We ran GGA-PBE on the (0001) facet of hexagonal trisodium phosphide (4.4-Å-thick slab) and found that its ionization energy is 2.6 eV.
We ran PBE0@PBE on the (11-20) surface of Al2O3 [R-3] (4.8 Å film) and found that its ionization energy is 8.7 eV.
When a free-standing 2D crystal of ordered W$_{0.5}$Mo$_{0.5}$Se$_{2}$ [Pmma, No. 51] (1-layer slab) is calculated with rev-vdW-DF2, the ionization energy is 5.4 eV.
When the (110) surface of zinc-blende SiGe [F-43m] (9.9 Å film, hydrogen-capped) is calculated with HSE06@PBE, the ionization energy is 4.9 eV.
When the (11$\bar{2}$0) facet of aluminium monoxycarbide [R3m, No. 160] (8.1-Å-thick slab) is calculated with GGA-PBEsol, the ionization energy is 4.9 eV.
When the (11$\bar{2}$0) facet of InAlAsBi [R3m, No. 160] (20.1-Å-thick slab) is calculated with RPBE, the ionization energy is 4.2 eV.
We ran PBE+D3(BJ) on a free-standing 2D crystal of InAlS$_{3}$ [Cm, No. 8] (2L) (remark: doubtful) and found that its ionization energy is 6.5 eV.
When a free-standing 2D crystal of Bi$_{2}$InSb$_{3}$Te$_{9}$ [Cm, No. 8] (2L) is calculated with PBE+D3(BJ) (remark: doubtful), the ionization energy is 5.0 eV.
When the (11$\bar{2}$0) facet of ferroelectric lithium metaniobate (10.3-Å-thick slab) is calculated with GGA-PBEsol, the ionization energy is 7.0 eV.
We ran GGA-PBE on the (010) facet of ordered Hf$_{0.5}$Ti$_{0.5}$S$_{2}$ [Pc, No. 7] (6.2-Å-thick slab) and found that its ionization energy is 6.6 eV.
We ran r²SCAN+rVV10 on the (110) facet of Y$_{2}$Sc$_{2}$InN$_{5}$ [I4/mmm, No. 139] (9.5-Å-thick slab) and found that its ionization energy is 3.6 eV.
When MgO (Fm-3m) is measured, the ionisation energy is 9.1 eV (UPS). We ran GGA-PBEsol on the (110) facet of B1 magnesium monoxide (17.9-Å-thick slab) and found that its ionization energy is 4.7 eV.